DFT results

Zr3Si2 (P4/mbm) by r2SCAN -> energy of formation -0.93 eV per atom [lab value: formation enthalpy = -92 kcal/mol, or -0.798 eV/atom (tetragonal)]
Y2Ni2Si (Immm) by r2SCAN -> energy of formation -0.64 eV per atom
Rh1 Sc1 Si2 (Cmcm, no. 63) by r2SCAN -> energy of formation -0.90 eV per atom
Pd1 Y1 Zn1 (P-62m, no. 189) by r2SCAN -> energy of formation -0.76 eV per atom
Fe1 O4 Rb2 (Pnma, no. 62) by r2SCAN+U -> energy of formation -1.40 eV per atom
Cl6 Co1 Ni1 Tl2 (P2/m, no. 10) by r2SCAN+U+rVV10 -> energy of formation -1.10 eV per atom
B1 C2 Li1 Mg2 (P4_2/mnm, no. 136) by PBE -> energy of formation -0.05 eV per atom
Al1 Li1 Ni1 Ti1 (I-4m2, no. 119) by PBE -> energy of formation -0.40 eV per atom